Calculations on substitutional Pd on the Al site at a superlattice intrinsic stacking fault on the (111) plane in cubic Al3Sc (#221) (R = 1/3[-1-12]) with RPBE on r2SCAN geometries (remark: not checked against measurements; the reference site may not be converged) yield an E_seg at the site nearest the fault plane, negative for binding of -0.152 eV. With PBEsol on r2SCAN geometries, we obtain for Al substituting for Si at the (110) antiphase boundary in cubic CSi (#216) (after a lateral shift from the ideal structure, charge state -1) (remark: not checked against measurements; the reference site may not be converged) an E_seg at the site nearest the fault plane, negative for binding of 0.518 eV and a segregation energy at the lowest-energy site near the fault (negative = bound) of -0.049 eV. With BEEF-vdW on rescaled rev-vdW-DF2 geometries, we obtain for the Ti(0001) slab with a single C-for-Ti substitution at 2.2 Å depth (remark: the same calculation in rev-vdW-DF2 missed its lab check on pure metals; magnetic, but relaxed without spin; a whole plane shifted sideways, so it may depend on the slab's size; metastable, as a structure with a displaced host atom lies over 1 eV lower; reference state: metastable, as a structure with a displaced host atom lies over 1 eV lower) an E_segr from a like site at 4.5 Å depth to this site (negative if exothermic) of -0.46 eV. Calculations on substitutional Ca solute on the Ru site at a coherent (10-12) twin boundary in hexagonal Ru (#194) with PBEsol on r2SCAN geometries (remark: not checked against measurements; the reference site may not be converged) yield a segregation energy at the smaller site in the fault plane (negative = bound) of 0.233 eV and a segregation energy at the lowest-energy site near the fault (negative = bound) of -1.331 eV. Calculations on substitutional Te on the P site at the (111) intrinsic stacking fault in cubic InP (#216) (net charge +1 e) with HSE06 on r2SCAN geometries (VASP) (remark: not checked against measurements; uncertain by about 0.005 eV from the potential step across the fault) yield a dopant segregation energy at the site closest to the fault plane, taken from the side of the polar fault with the lower dopant energy, negative values meaning segregation is favored of 0.010 eV and a minimum segregation energy over sites near the planar fault, for the side of the polar fault on which the defect has the lower energy, negative if bound to the fault of -0.007 eV. With BEEF-vdW on rescaled rev-vdW-DF2 geometries, we obtain for In in place of one Co atom 3.0 Å below the Co/Si-terminated CoSi(100) surface (remark: the same calculation in rev-vdW-DF2 missed its lab check on pure metals; metastable, as a structure with a displaced host atom lies over 1 eV lower) an E_segr from a like site at 4.3 Å depth to this site (negative if exothermic) of -0.59 eV. Calculations on substitutional Sc on the Ir site at the (111) intrinsic stacking fault in cubic Ir (#225) with DFT-r2SCAN (remark: not checked against measurements) yield an E_seg at the site nearest the fault plane, negative for binding of -0.394 eV. With HSE06 on r2SCAN geometries (VASP), we obtain for Sb on Ge's site at the intrinsic stacking fault on (111) in Ge (Fd-3m) (charge +1) (remark: not checked against measurements) an E_seg at the site nearest the fault plane, negative for binding of -0.059 eV. Calculations on substitutional Mn solute on the B site at a coherent (111) twin boundary in cubic BP (#216) (rotation twin, q = -1) with PBEsol on r2SCAN geometries (remark: not checked against measurements; the charge may not stay on the guest; the guest's magnetic state differs between sites) yield a dopant segregation energy at the site closest to the fault plane, taken from the side of the polar fault with the lower dopant energy, negative values meaning segregation is favored of 0.486 eV. With RPBE on r2SCAN geometries, we obtain for Rh-site Bi at the energy barrier top for 1/6[11-2] shear on (111) in cubic Rh (#225) (remark: not checked against measurements) an E_seg at the site nearest the fault plane, negative for binding of -0.262 eV. With r2SCAN (VASP), we obtain for substitutional Pt on the Al site at the (111) intrinsic stacking fault in cubic Al (#225) (remark: not checked against measurements) an E_seg at the site nearest the fault plane, negative for binding of 0.058 eV and a segregation energy at the lowest-energy site near the fault (negative = bound) of -0.054 eV. With DFT-r2SCAN, we obtain for substitutional Zn on the Ga site at the (111) intrinsic stacking fault in cubic GaN (#216) (net charge -1 e) (remark: not checked against measurements) a dopant segregation energy at the site closest to the fault plane, taken from the side of the polar fault with the lower dopant energy, negative values meaning segregation is favored of 0.106 eV and a minimum segregation energy over sites near the planar fault, for the side of the polar fault on which the defect has the lower energy, negative if bound to the fault of -0.004 eV. Calculations on F in place of one Ti atom in the top plane of the Si/Ti-terminated C54-TiSi2(131) surface (lattice parameters a < b < c, F moves off the lattice site on relaxation) with BEEF-vdW on rescaled rev-vdW-DF2 geometries (remark: the same calculation in rev-vdW-DF2 missed its lab check on pure metals; metastable, as the impurity lies lower away from the site; reference state: a host atom moved far off its site) yield an E_segr from a like site at 4.6 Å depth to this site (negative if exothermic) of -3.81 eV. Calculations on O_i at the (111) ESF in cubic Cu (#225) with RPBE on r2SCAN geometries (remark: not checked against measurements) yield a ΔE_seg, most favourable site in the fault, negative values favouring segregation of -0.137 eV. Calculations on Cr on Ni's site at the antiphase boundary on (112) in NiAl (Pm-3m) (with a shift of 1/2[11-1]) with PBEsol on r2SCAN geometries (remark: not checked against measurements; this method finds another magnetic state) yield an E_seg at the site nearest the fault plane, negative for binding of -0.408 eV. Calculations on Nb substituting for Os at the I2 intrinsic stacking fault on (0001) in hexagonal Os (#194) with DFT-r2SCAN (remark: not checked against measurements) yield an E_seg at the site nearest the fault plane, negative for binding of -0.288 eV. With rev-vdW-DF2, we obtain for Ni-terminated δ-Ni2Si(100) with As substituted for one Ni atom 0.7 Å below the surface (off-site relaxation of As, indices for a cell with b < a < c) (remark: this method missed its lab check on pure metals; reference state: a host atom moved far off its site) an E_segr from a like site at 3.8 Å depth to this site (negative if exothermic) of -1.66 eV. With RPBE on r2SCAN geometries, we obtain for Ga on Ru's site at the antiphase boundary on (110) in RuAl (Pm-3m) (with a shift of 1/2[1-11], after sliding sideways from the ideal structure) (remark: not checked against measurements; the reference site may not be converged) an E_seg at the site nearest the fault plane, negative for binding of 0.076 eV and a segregation energy at the lowest-energy site near the fault (negative = bound) of -0.006 eV. With r2SCAN (VASP), we obtain for Sb substituting for Ga at the (110) antiphase boundary in cubic AsGa (#216) (after a lateral shift from the ideal structure, charge state 0) (remark: not checked against measurements; the reference site may not be converged) an E_seg at the site nearest the fault plane, negative for binding of -0.495 eV. With HSE06 on r2SCAN geometries (VASP), we obtain for substitutional Be solute on the B site at a coherent (111) twin boundary in cubic AsB (#216) (rotation twin, q = -1) (remark: not checked against measurements; uncertain by about 0.005 eV from the potential step across the fault) a dopant segregation energy at the site closest to the fault plane, taken from the side of the polar fault with the lower dopant energy, negative values meaning segregation is favored of -0.014 eV and a minimum segregation energy over sites near the planar fault, for the side of the polar fault on which the defect has the lower energy, negative if bound to the fault of -0.028 eV. With r2SCAN (VASP), we obtain for substitutional Ti solute on the Ga site at a coherent (111) twin boundary in cubic GaP (#216) (rotation twin, q = +1) (remark: not checked against measurements; uncertain by about 0.005 eV from the potential step across the fault) a dopant segregation energy at the site closest to the fault plane, taken from the side of the polar fault with the lower dopant energy, negative values meaning segregation is favored of -0.048 eV.